Simulation summary

Q: What does r²SCAN give for LaAgOSe [P4/nmm, no. 129]?
A: The nearest neighbours (La–O) is 2.39 Å and the nearest neighbours (Ag–Se) is 2.77 Å.

Q: What does r2SCAN+rVV10 give for BaSc₂Bi₂ [I4/mmm, no. 139]?
A: The mean Bader charge (Ba) is 1.31 e, the mean Bader charge (Sc) is 1.26 e and the mean Bader charge (Bi) is -1.92 e.

Q: What does r²SCAN give for TiFe₆Al₆ [Immm, no. 71]?
A: The electrons per atom (filled shells, Ti 3d) is 2.9, the band centre from the Fermi level (filled shells, Ti 3d) is -1.65 eV, the electrons per atom (filled shells, Fe 3d) is 6.8, the band centre from the Fermi level (filled shells, Fe 3d) is -2.48 eV, the electrons per atom (filled shells, Al 3p) is 2.4 and the band centre from the Fermi level (filled shells, Al 3p) is -3.60 eV.

Task: estimate the r²SCAN result for Na₂PH [Cmcm, no. 63].
Answer: mean Bader charge (Na) 0.82 e, mean Bader charge (P) -1.01 e and mean Bader charge (H) -0.63 e